First-principles data

palladium monosilicide [Pnma, No. 62], Cl(Si) by GGA-PBEsol (remark: not checked against measurements) => E_f − E_f,min for Cl sites, Pd-rich limit bounded by zero native defect formation energy 0.00 eV, E_f − E_f,min for Cl sites, Si-rich limit bounded by zero native defect formation energy 0.58 eV, relative formation energy of Cl (most stable site = 0) at chemical potentials midway between the two limits 0.00 eV
YSi [Cmcm], off-center Cl on Y's site by r²SCAN (remark: not checked against measurements) => E_f − E_f,min for Cl sites, Y-rich limit bounded by zero native defect formation energy 5.82 eV, E_f − E_f,min for Cl sites, Si-rich limit bounded by zero native defect formation energy 0.00 eV, relative formation energy of Cl (most stable site = 0) at chemical potentials midway between the two limits 2.32 eV
RhAl [Pm-3m], Cl on Al's site by GGA-PBEsol (remark: not checked against measurements) => E_f − E_f,min for Cl sites, Rh-rich limit bounded by zero native defect formation energy 0.00 eV, E_f − E_f,min for Cl sites, Al-rich limit bounded by zero native defect formation energy 1.70 eV, relative formation energy of Cl (most stable site = 0) at chemical potentials midway between the two limits 0.00 eV
niobium metal [Im-3m, No. 229], Cl(i) by GGA-PBEsol (remark: not checked against measurements) => relative formation energy of Cl (most stable site = 0) 0.00 eV
ZrSi2 [Cmcm], Cl on Si's site, the 4c Si site whose nearest neighbor is Si at 2.60 Å by RPBE (remark: not checked against measurements) => E_f − E_f,min for Cl sites, Zr-rich limit bounded by zero native defect formation energy 0.00 eV, E_f − E_f,min for Cl sites, Si-rich limit bounded by zero native defect formation energy 0.00 eV, relative formation energy of Cl (most stable site = 0) at chemical potentials midway between the two limits 0.00 eV
TiSi2 [Fddd], interstitial Cl, with a the shortest axis and c the longest by GGA-PBEsol (remark: not checked against measurements; a host atom left its site as it relaxed) => E_f − E_f,min for Cl sites, Ti-rich limit bounded by zero native defect formation energy 4.10 eV, E_f − E_f,min for Cl sites, Si-rich limit bounded by zero native defect formation energy 2.45 eV, relative formation energy of Cl (most stable site = 0) at chemical potentials midway between the two limits 3.22 eV
Zr4Al3 [P6/mmm, No. 191], off-center Cl_Zr, Zr 2e site by r²SCAN (remark: not checked against measurements) => E_f − E_f,min for Cl sites, Zr-rich limit bounded by zero native defect formation energy 1.94 eV, E_f − E_f,min for Cl sites, Al-rich limit bounded by zero native defect formation energy 0.00 eV, relative formation energy of Cl (most stable site = 0) at chemical potentials midway between the two limits 0.38 eV
LaSi2 [I41/amd], off-center Cl on La's site by GGA-PBEsol (remark: not checked against measurements) => E_f − E_f,min for Cl sites, La-rich limit bounded by zero native defect formation energy 2.86 eV, E_f − E_f,min for Cl sites, Si-rich limit bounded by zero native defect formation energy 0.00 eV, relative formation energy of Cl (most stable site = 0) at chemical potentials midway between the two limits 0.67 eV
trinickel silicide [Pm-3m, No. 221], off-center Cl_Ni by GGA-PBEsol (remark: not checked against measurements) => E_f − E_f,min for Cl sites, Ni-rich limit bounded by zero native defect formation energy 1.85 eV, E_f − E_f,min for Cl sites, Si-rich limit bounded by zero native defect formation energy 0.00 eV, relative formation energy of Cl (most stable site = 0) at chemical potentials midway between the two limits 0.65 eV
dihafnium silicide [I4/mcm, No. 140], Cl(i) by RPBE (remark: not checked against measurements) => E_f − E_f,min for Cl sites, Hf-rich limit bounded by zero native defect formation energy 4.08 eV, E_f − E_f,min for Cl sites, Si-rich limit bounded by zero native defect formation energy 1.18 eV, relative formation energy of Cl (most stable site = 0) at chemical potentials midway between the two limits 2.05 eV
Pd2Al3 [P-3m1, No. 164], Cl(i) by RPBE (remark: not checked against measurements; a host atom left its site as it relaxed) => E_f − E_f,min for Cl sites, Pd-rich limit bounded by zero native defect formation energy 0.00 eV, E_f − E_f,min for Cl sites, Al-rich limit bounded by zero native defect formation energy 0.80 eV, relative formation energy of Cl (most stable site = 0) at chemical potentials midway between the two limits 0.36 eV
Al2La [Fd-3m, No. 227], Cl(i) by GGA-PBEsol (remark: not checked against measurements) => E_f − E_f,min for Cl sites, Al-rich limit bounded by zero native defect formation energy 2.55 eV, E_f − E_f,min for Cl sites, La-rich limit bounded by zero native defect formation energy 1.73 eV, relative formation energy of Cl (most stable site = 0) at chemical potentials midway between the two limits 1.35 eV
Ni5Al3 [Cmmm], Cl on Al's site, the 2b Al site, with the a axis shorter than b by RPBE (remark: not checked against measurements) => E_f − E_f,min for Cl sites, Ni-rich limit bounded by zero native defect formation energy 0.00 eV, E_f − E_f,min for Cl sites, Al-rich limit bounded by zero native defect formation energy 0.34 eV, relative formation energy of Cl (most stable site = 0) at chemical potentials midway between the two limits 0.00 eV
NiSi [Pnma], interstitial Cl by GGA-PBEsol (remark: not checked against measurements; a host atom left its site as it relaxed) => E_f − E_f,min for Cl sites, Ni-rich limit bounded by zero native defect formation energy 3.56 eV, E_f − E_f,min for Cl sites, Si-rich limit bounded by zero native defect formation energy 2.00 eV, relative formation energy of Cl (most stable site = 0) at chemical potentials midway between the two limits 2.53 eV
nickel monoaluminide [Pm-3m, No. 221], Cl(i) by GGA-PBEsol (remark: not checked against measurements; may not be converged with the cell's size) => E_f − E_f,min for Cl sites, Ni-rich limit bounded by zero native defect formation energy 2.74 eV, E_f − E_f,min for Cl sites, Al-rich limit bounded by zero native defect formation energy 3.00 eV, relative formation energy of Cl (most stable site = 0) at chemical potentials midway between the two limits 2.50 eV
ZrAl [Cmcm, No. 63], off-center Cl_Zr by RPBE (remark: not checked against measurements) => E_f − E_f,min for Cl sites, Zr-rich limit bounded by zero native defect formation energy 2.79 eV, E_f − E_f,min for Cl sites, Al-rich limit bounded by zero native defect formation energy 0.42 eV, relative formation energy of Cl (most stable site = 0) at chemical potentials midway between the two limits 1.61 eV